CsRb2ReO4 (space group I-4, No. 82), (001) plane strained biaxially by +0.8% / MACE-MPA-0+D3(BJ) (machine-learned potential) / volume per atom 22.1 Å³/atom
gold(I) chloride (space group I4_1/amd, No. 141) / DFT-PBEsol (remark: without LO-TO splitting) / highest Γ-point phonon frequency 334 cm⁻¹
CsNaHgF6 (space group P3m1, No. 156) / DFT-r2SCAN / formation energy -1.86 eV atom⁻¹
CrPt4 (space group I4/m, No. 87) / DFT-HSE06 (remark: not the ground state) / DOS near E_F (about ±0.2 eV) 0.577 states/eV per atom / spin polarisation in the vicinity of the Fermi level 30.47 % / largest local magnetic moment (spin contribution) 3.572 μB
Cu2CdSiSe2Te2 (space group Fmm2, No. 42) / DFT-PBEsol / softest optical mode frequency at q = 0 (negative if unstable) 40.19 cm⁻¹ / Tr(κ_L)/3 at 300 K 3.608 W/mK / average κ_L at 300 K (isotopically pure) 3.656 W/mK
Cu2As (space group Fm-3m, No. 225), using the Rh2As cell parameters / MS1 / DOS near E_F (about ±0.2 eV) 0.380 states/eV per atom / average electron speed at the Fermi level 8.250 10⁵ m/s
CaZn3Ge (space group P4mm) / DFT-HSE06 / DOS near E_F (about ±0.2 eV) 0.208 states/eV per atom
MgB2C2 (space group Pnnm, No. 58), external pressure of 10 GPa / DFT-PBEsol (remark: without LO-TO splitting) / highest Γ-point phonon frequency 1198 cm⁻¹
NiAs-type PtSn (space group P6_3/mmc, No. 194), +1.6% biaxial strain parallel to (11-20), zero out-of-plane strain / DFT-HSE06 / DOS near E_F (about ±0.2 eV) 0.313 states/eV per atom / average electron speed at the Fermi level 12.18 10⁵ m/s / strain energy 10.37 meV per atom / avg. in-plane stress (+ = tension) 4.978 GPa
InMnVBr6 (space group P312) / DFT-PBEsol / formation energy -0.89 eV atom⁻¹
NiBi2 (space group C2/m, No. 12) / DFT-HSE06 (remark: without LO-TO splitting) / highest Γ-point phonon frequency 207 cm⁻¹
Mg2ZrIn (space group P4/mmm, No. 123) / HISS (remark: without LO-TO splitting) / highest Γ-point phonon frequency 230 cm⁻¹
Y2Cu2Ga (space group Cmmm, No. 65) / DFT-PBEsol / B_0 80 GPa
KTlGe2Br6 (space group R3, No. 146) / AM05 / calculated band gap E_g 2.74 eV
Al4N3P (space group Cm, No. 8) / M06 / calculated minimum direct band gap 2.241 eV
La2SeSCl2 (space group Pmn21) / DFT-PBEsol / B_0 72 GPa